DFT results

According to PBEsol, AlGaMg (I4mm, tetragonal) has a resistivity at 300 K of 9.2 μΩ cm.

According to PBEsol, InAgCa (I4/mmm, tetragonal) has a resistivity at 300 K of 15.7 μΩ cm.